Simulation summary

Crystal	Symmetry	System	Method	Remark	Result
Ge	-	B-vacancy pair (B_Ge–V_Ge), at the measured lattice, charge 0, spin 1/2, about Cs symmetry, nucleus: B with 3 Ge at 2.08 Å, part of the defect, 4.39 Å from the atom with the most spin	r2SCAN on HSE06 geometries	sensitive to the k-mesh	e²qQ/h for ¹¹B 3.23 MHz; spin density integrated over the atom's Voronoi cell 0.005 electrons
atomic O adsorbed on amorphous SiO2 with 2.1 OSiMe3 and 2.1 OH per nm²	-	coverage 0.69 per nm², reacted: CH3O (with CH3 from the surface, on Si)	rev-vdW-DF2//r2SCAN+rVV10	not checked against measurements; one small patch, and a learned potential made the glass; the surface is metastable, as it has a lower form; other products may be lower	reactive chemisorption energy, gas-phase reference (negative = exothermic) -5.58 eV
h-BN	P63/mmc	interstitial Au	DD-RSH-CAM	a lower state may be missing; spin-orbit coupling matters here, and is left out; less sure for a partly filled d or f shell; this method missed its lab check	trap level Et − Ev (+1/0) 4.24 eV; trap depth Ec − Et (+1/0) 2.49 eV; trap level Et − Ev (0/−1) 4.55 eV; trap depth Ec − Et (0/−1) 2.18 eV
amorphous Si3N4 with 4.3 NH2 and 4.3 NH per nm²	-	(cyclopentadienyl)tris(dimethylamido)hafnium adsorbed on a full inhibitor layer of 1,2,4-triazole (bound by triazole + NH2* → C2H2N3* + NH3; 3.4 per nm²), 1.16 nm² cell, gas at 10 Pa	transition-state theory on rev-vdW-DF2//r2SCAN+rVV10	not checked against measurements; one patch of a glass that a learned potential made; the slab has a lower form; with estimated vibrations	base-10 logarithm of the equilibrium fractional coverage of the intact adsorbate at 250 °C, without reactions -10.4
(111) surface of iridium with 25% of its fcc hollows occupied by oxygen in a 2×2 superstructure	-	O atom (bonded to 3 Ir of the surface) of reacted N2O (split into N2 (on Ir) and O (on Ir)), coverage 0.98 per nm²	r2SCAN+rVV10	other products may be lower	length of the O-Ir bond to the substrate 2.06 angstrom; height along the surface normal, measured from the adsorbate-free slab's topmost heavy atom 0.2 angstrom
H-covered Si0.5Ge0.5(100)-(2×1) in which both atoms of every dimer carry one H each	-	Mo(CO)6 adsorbed, 1.22 nm² cell	transition-state theory on HSE06-D3(BJ)//r2SCAN+rVV10	not checked against measurements; one random arrangement of the alloy	150 °C rate constant for desorption as the intact molecule, as log10(k/s⁻¹) 11.1; 250 °C rate constant for desorption as the intact molecule, as log10(k/s⁻¹) 12.2; 350 °C rate constant for desorption as the intact molecule, as log10(k/s⁻¹) 12.9
hydroxylated (-111) surface of monoclinic ZrO2, with 4.5 bridging OH groups per nm²	-	reaction O-H* + MoCl5 → O-MoCl4* + HCl at a full inhibitor layer of bis(dimethylamino)dimethylsilane (bound by SiMe2(NMe2)2 + H* → SiC4H12N* + C2H7N; 2.3 per nm²), less one molecule per cell,, 1.33 nm² cell	optB88-vdW//r2SCAN+rVV10	not checked against measurements	transition-state energy relative to the separated reactants -1.82 eV; reaction barrier from the adsorbed state 1.54 eV; ΔE‡ shift of the TS level by the inhibitor (inhibited − uninhibited, best site on each) 0.06 eV; E(adsorbed products) − E(separated reactants) -3.01 eV; ΔE_rxn (separated reactants → separated products) -2.65 eV
Ru(0001), with a quarter layer of O in hcp hollows (2×2)	-	Cl atom (bonded to Ta, and to Ru of the surface; one of 2 alike) of intact adsorbed TaCl5, coverage 0.99 per nm²	PBEsol ΔSCF on r2SCAN+rVV10 geometries	its lab check passed, but had no case like this	Cl 2p3/2 binding energy (referenced to the Fermi level, calibrated to one measured line) 198.84 eV
an O vacancy near the interface of SiO2 on Si0.75Ge0.25(001) strained to Si	-	0.1 Å into the amorphous SiO2 from interface 1, total charge 0, reaction: Si-Si + H2O → Si-OH + H-Si	HISS + transition-state theory with a kT/h prefactor	one path at one site in one model; not checked against measurements	log10 of the ZPE-corrected forward rate constant in s⁻¹ at 125 °C -6.3; log10 of the ZPE-corrected forward rate constant in s⁻¹ at 400 °C 1.8; log10 of the backward rate constant in s⁻¹, including ZPE correction, at 125 °C -24.1; log10 of the backward rate constant in s⁻¹, including ZPE correction, at 400 °C -8.8
Si(100)-(2×1), with one H on each dimer atom	-	reaction SiH2I2 → SiH2I* + I* (opening one of the surface's Si-Si bonds), 1.18 nm² cell, gas at 10 Pa	transition-state theory on optB88-vdW//r2SCAN+rVV10	r2SCAN+rVV10 missed its lab check on sticking probabilities; with estimated vibrations	log10 of the surface reaction rate constant relative to the adsorbed state, k in s⁻¹, T = 250 °C -3.8
Si2H6* + Cl* → SiH3SiH2* + HCl* on CoSi(100) (Co/Si termination)	-	-	rev-vdW-DF2	this method missed its lab check	ΔE‡ from the separately adsorbed reactants 0.78 eV
amorphous Al2O3 film surface with an areal OH density of 7.2/nm²	-	MoO2Cl2 adsorbed on a full inhibitor layer of hexanethiol (bound by HexSH + OH* → C6H13S* + H2O; 4.5 per nm²), 1.11 nm² cell	r2SCAN+rVV10	one patch of a glass that a learned potential made; the slab has a lower form	nearest-neighbour distance from the molecule's O to surface H 1.73 angstrom; nearest-neighbor distance from the molecule's Mo to inhibitor S 2.55 angstrom; vertical distance of the precursor's Mo above the undisturbed layer's highest heavy atom -5.0 angstrom; Bader net charge of the adsorbate -0.32 e
pristine tungsten (110) substrate	-	F atom (bonded to Mo; one of 3 alike) of intact adsorbed MoF6, coverage 0.88 per nm²	r2SCAN ΔSCF on r2SCAN+rVV10 geometries	its lab check passed, but had no case like this; partly dissociated, with a bond stretched by over 18%; at best metastable, as a reacted form is lower	F 1s binding energy (referenced to the Fermi level, calibrated to one measured line) 683.18 eV
a-In–Ga–Zn–O with cation ratio In:Ga:Zn = 2:3:1	-	Ga atom (bonded to 5 O; 2.96 Å from the defect) at interstitial H (charge -1; as a hydroxyl; nearest metals Ga at 2.5 Å, In at 2.5 Å, Ga at 2.6 Å, Ga at 3.0 Å and Ga at 3.0 Å)	LAK on r2SCAN geometries	such values missed their lab check; a learned potential made the glass; it may ionize in a larger cell; metals trap two of the electrons, and in HSE06 such forms are almost never as stable as charge +1	C_Q(⁷¹Ga) 9.3 MHz
the gas-phase dissociative ionization e⁻ + AlMe2(NH2) → AlMe2 + NH2⁺ + 2 e⁻	-	-	CCSD(T)//ωB97X-D3(BJ)	not checked against measurements	minimum energy thermochemically required for the reaction at 0 K 15.84 eV
CoCp(CO) adsorbed on Co/Si-terminated CoSi2(110)	-	-	rev-vdW-DF2	-	q_ads (Bader) -0.20 e; work function shift on adsorption at 1 adsorbate per 1.21 nm² -0.61 eV; highest-frequency harmonic mode of the adsorbate 3161 cm⁻¹
GeSi3	P-4m2	Pd on Ge's site, an ordered alloy	hybrid DFT (HSE06)	less sure for a partly filled d or f shell; a charge may not be stable; this method missed its lab check	trap level Et − Ev (0/−1) 0.84 eV; trap depth Ec − Et (0/−1) 0.08 eV
Pd at the Σ5 (210)[001] symmetric tilt grain boundary in fcc Cu	-	one solute atom per 0.86 nm²	DFT (r2SCAN)	only its sign was checked against measurements	ΔW_sep per solute atom (Rice-Wang), as-cleaved solute site, negative for embrittlement 0.29 eV; segregation-induced change in ideal work of fracture per unit area, solute staying at its as-cleaved site 0.05 J m⁻²
hydroxylated monoclinic HfO2(-111) surface with terminal and bridging OH densities of 2.3 and 2.3 nm⁻², respectively	-	reaction O-H* + O-ZnEt* → (O)2Zn* + C2H6 (later ligand exchange; following O-H* + ZnEt2 → O-ZnEt* + C2H6; the grafted Zn is bonded to one O and one OH of the surface), 1.31 nm² cell	HSE06-D3(BJ)//r2SCAN+rVV10	not checked against measurements	reaction energy with products at infinite separation 1.31 eV; E_rxn to the isolated products, best site sampled 1.25 eV; E_rxn, adsorbed final state, no desorption 0.88 eV; energy needed to release the adsorbed product into the gas phase 0.44 eV
ferroelectric LiNbO3	R3c, No. 161	Mg replacing Li (Mg_Li)	DD-RSH-CAM	a further charge may be stable; this method missed its lab check	q_max (stable charge states) 1 e; minimum stable charge state 0.00 e
GaAs	F-43m, No. 216	V_Ga at the Ga core of the 30° Shockley partial dislocation, Burgers vector 1/6⟨112⟩, line along ⟨110⟩, glide plane (111), core structure: glide set, with its core atoms paired along the line, one defect per 16.0 Å of line	HSE06 on r2SCAN geometries	the same calculation in r2SCAN missed its lab check in Si; includes the potential of a charged line, which depends on the cell	defect–dislocation binding energy at EF = EV + 0.42 eV, positive for attraction 2.22 eV; defect–dislocation binding energy at EF = EV + 1.27 eV, positive for attraction 0.64 eV
isolated Zn⁰–La⁰ atom pair	-	lowest electronic state found, head-on collision, by centre-of-mass energy	scalar-relativistic PBE0	not checked against measurements	distance of closest approach at 1000 eV 0.650 angstrom; distance of closest approach at 3000 eV 0.463 angstrom
gas-phase dissociative electron attachment e⁻ + Me2S → CH3SCH2⁻ (rearranged) + H	-	parent molecule: dimethyl sulfide	PBE0-D3(BJ)//ωB97X-D3(BJ)	not checked against measurements	minimum energy thermochemically required for the reaction at 0 K 1.70 eV
interstitial H in amorphous In-Zn oxide (In:Zn = 2:1)	-	168-atom sample no. 3, Fermi level at the conduction band minimum, against ½H2	DFT (r2SCAN)	a learned potential made the glass; the activation energy is too high, to judge by measurements	sum of the lowest formation energy and the long-range migration barrier, charge +1 -0.35 eV